- Zn2SeTe (Cm): Stillinger-Weber (force field) atomic volume 25.6 Å^3/atom
- PaP2 (No. 129), V_Pa⁰, phosphorus-rich, 24 atoms/cell: DFT-r2SCAN energy of formation 2.14 eV
- CuCoS2 (No. 166): TM (remark: doubtful: it includes the strain energy of another functional's geometry) formation energy -0.32 eV per atom
- RhZn7 (Fm-3m), neutral Zn-on-Rh antisite, 32-atom cell, Zn-rich: OFR2 (remark: doubtful: it includes the strain energy of another functional's geometry) energy of formation 0.25 eV
- MgIrP (No. 62), Zn_Mg, 1 of 8 replaced: rMS-RPBEl density of states within about 0.4 eV of the Fermi energy 0.307 states/eV per atom
- skutterudite BaPt4Ge12, Pd_Pt, 1 of 8 replaced: DFT-r2SCAN density of states within about 0.4 eV of the Fermi energy 0.474 states/eV per atom
- BaFeSi3, (100) film, roughly 8 angstroms thick, using the ordered phase's crystallographic axes: DFT-HSE06 (remark: doubtful) work function φ 3.22 eV
- Ti2MoAl (No. 123), (110) facet, 13.7-Å-thick slab: DFT-PBEsol density of states within about 0.2 eV of the Fermi energy 0.957 states/eV per atom